At the r²SCAN+D3(BJ) level, orthorhombic IF$_3$ [Cmc2$_1$, orthorhombic] (at 4 GPa) (remark: doubtful: it relaxed to a cell whose proportions differ from the given one's by over 8%; without LO-TO splitting) shows a highest-frequency Γ mode without LO–TO splitting of 608 cm-1. According to r2SCAN meta-GGA, trigonal Na$_2$TiCl$_6$ [P$\bar{3}$m1, trigonal] (remark: without LO-TO splitting) has a highest-frequency Γ mode without LO–TO splitting of 350 cm-1. According to SevenNet-0 (machine-learned potential), trigonal RbNaZn$_2$P$_2$ [P$\bar{3}$m1, trigonal] (remark: without LO-TO splitting) has a highest-frequency Γ mode without LO–TO splitting of 249 cm-1. At the DFT-LDA level, rhombohedral NaRhTe$_2$ [R$\bar{3}$m, rhombohedral] (remark: without LO-TO splitting) shows a highest-frequency Γ mode without LO–TO splitting of 212 cm-1. At the PET-OMat-S (machine-learned potential) level, rhombohedral ordered CdS$_{0.8}$Se$_{0.2}$ [R3m, rhombohedral] (at 2 GPa) (remark: without LO-TO splitting) shows a highest-frequency Γ mode without LO–TO splitting of 294 cm-1. According to r2SCAN meta-GGA, Cs2ThSnS4 [P2/m] (remark: without LO-TO splitting) has a highest-frequency Γ mode without LO–TO splitting of 287 cm-1. According to MACE-MPA-0 (machine-learned potential), In3AlSbP3 [Pmm2] (remark: without LO-TO splitting) has a highest-frequency Γ mode without LO–TO splitting of 379 cm-1. According to MACE-MPA-0 (machine-learned potential), cubic Ni$_2$CuAl [Fm$\bar{3}$m, cubic] (remark: without LO-TO splitting) has a highest-frequency Γ mode without LO–TO splitting of 300 cm-1.